## rhombohedral In3 Te4 (No. 166), As replacing In (site 1 of 2), 1 of 12 replaced
r2SCAN+rVV10 results
lattice parameter a: 4.268 angstrom
c lattice constant: 40.82 angstrom
avg. dopant–NN distance (6 neighbors): 2.950 angstrom
atomic volume change ΔΩ/Ω_0: -0.776 %

## trigonal Cr1 F6 Tl2 (No. 164), (10-11) surface plane, 10.4 Å thick
r2SCAN meta-GGA results
specific surface energy: 0.10 J/m2

## tetragonal Ca1 Mg8 (No. 139), Cd replacing Mg (next to 1 Ca and 11 Mg), 1 of 24 replaced
DFT (PBEsol) results
energy of substitution: -0.30 eV

## trigonal Bi2 O6 U1 (No. 164)
MACE-MPA-0 (machine-learned potential) results
cell volume per atom: 14.3 Å^3/atom

## PrZnSbO (P4/nmm)
mTASK results
largest single-site spin moment (m_max): 1.884 μ_B

## Li3AlGa2O6 (C2/m), neutral Li vacancy (site 2 of 2), 36-atom cell, from the pure elements
r2SCAN meta-GGA results
formation energy: 5.37 eV

## RhPtCu4 (P4/mmm)
TM results
average DOS within approximately ±0.2 eV of the Fermi level: 0.773 states/eV per atom

## monoclinic As2 B1 Rb3 (No. 15), (110) surface plane, 19.5 Å thick
PBEsol+D3 results
remark: doubtful: it includes the strain energy of another functional's geometry
specific surface energy: 0.35 J/m2

## monoclinic Cu1 Ga2 Sc2 (No. 12), (010) surface plane, 8.2 Å thick
AM05 results
work function φ: 3.46 eV

## trigonal Ag1 Al5 (No. 164), (10-10) surface plane, 9.9 Å thick
EAM (force field) results
specific surface energy: 1.05 J/m2

## tetragonal Al4 Mn2 Sc1 (No. 139)
DFT (PBEsol) results
cell volume per atom: 14.7 Å^3/atom

## Ba3P2S8 (P-3m1)
DFT-LDA results
cell volume per atom: 23.8 Å^3/atom

## orthorhombic Pd1 Sc1 Y1 (No. 62), (001) surface plane, 12.5 Å thick
HSE06 hybrid DFT results
average DOS within approximately ±0.2 eV of the Fermi level: 0.907 states/eV per atom

## tetragonal Ni3 Pt2 (No. 139), (110) surface plane, 7.6 Å thick
HSEsol results
remark: doubtful: it includes the strain energy of another functional's geometry
specific surface energy: 1.98 J/m2

## rhombohedral Ba1 I6 In2 Sr1 (No. 146)
r2SCAN meta-GGA results
cell volume per atom: 49.8 Å^3/atom

## monoclinic Cu2 Sc2 Si3 (No. 11), neutral antisite Cu on the Sc sublattice (9-fold site), 28-atom simulation cell, with respect to the elemental phases
r2SCAN+D3(BJ) results
formation energy: 3.59 eV